r2SCAN+U+rVV10 predicts that CrCl3 (C2/m) has a μ0M of 0.39 T. In the lab, CrCl3 (phase not stated) shows a saturation magnetisation of 0.388 T (1.5 K).
r2SCAN predicts that 119Sn Mössbauer spectroscopy of AgIn₃Sn₂ (Cmmm) has a Sn isomer shift relative to CaSnO₃ or SnO₂ of 2.72 mm/s, a Sn quadrupole splitting of 0.45 mm/s, a Sn-site Vzz of -5.43 ×10²¹ V/m² and an asymmetry parameter of the electric field gradient at Sn of 0.08.
r2SCAN+rVV10 shifted to the HSE06 gap gives C₁₁H₁₂ClN₃O (P-1) a direct absorption onset at α = 1 μm⁻¹ of 3.30 eV, a computed absorption threshold measured from the band-gap energy of 0.06 eV, a direct absorption onset at α = 10 μm⁻¹ of 3.40 eV, a direct absorption coefficient at 589 nm of 0.00 per μm and a photovoltaic efficiency limit of a 0.5 μm film from direct optical transitions of 2.3 %.
r2SCAN+rVV10 gives C₉H₉ClN₂O₂ (P-1) a minimum carbon–hydrogen bond distance d_min of 1.09 Å, a minimum carbon–oxygen bond distance d_min of 1.22 Å, a minimum carbon–nitrogen bond distance d_min of 1.30 Å, a distance between nearest carbon atoms of 1.38 Å and a minimum carbon–chlorine bond distance d_min of 1.75 Å.